Simulation summary

aluminium [Fm-3m], B at a vacancy trap site, equilibrated vacancies, P_B2H6 = P_H2 = 1 bar, provided no compound phase forms; r2SCAN+rVV10 on rescaled r2SCAN geometries (remark: not checked against measurements); log₁₀ solubility of B (B/host atomic ratio) at 100 °C: -20.8; log₁₀ solubility of B (B/host atomic ratio) at 400 °C: -8.8; log₁₀ solubility of B (B/host atomic ratio) at 800 °C: -3.1
copper dialuminide [I4/mcm], B in an interstitial position (B_i), P_B2H6 = P_H2 = 1 bar, solid solution only, compounds not considered; DFT (r2SCAN) (remark: not checked against measurements); log₁₀ solubility of B (B/host atomic ratio) at 100 °C: -8.5; log₁₀ solubility of B (B/host atomic ratio) at 400 °C: -2.3
cobalt metal [Fm-3m], B at a vacancy trap site, FM, equilibrium vacancies, p(B2H6) = p(H2) = 1 bar, compound formation neglected; RPBE (remark: not checked against measurements); log₁₀ solubility of B (B/host atomic ratio) at 100 °C: -6.0
titanium disilicide [Fddd], B in an interstitial position (B_i), P_B2H6 = P_H2 = 1 bar, solid solution only, compounds not considered; RPBE on rescaled r2SCAN geometries (remark: not checked against measurements); log₁₀ solubility of B (B/host atomic ratio) at 100 °C: -3.4
molybdenum [Im-3m], B at a vacancy trap site, equilibrated vacancies, P_B2H6 = P_H2 = 1 bar, provided no compound phase forms; RPBE on rescaled r2SCAN geometries (remark: not checked against measurements); log₁₀ solubility of B (B/host atomic ratio) at 100 °C: -18.3; log₁₀ solubility of B (B/host atomic ratio) at 400 °C: -7.0